DFT results

Formula  Space group  Functional  Change in ¹⁹F NMR shielding with volume [ppm per %]  Largest NMR shielding tensor span among fluorine-19 sites [ppm]
CsPbLaF6  P3  r2SCAN-L  0.68  143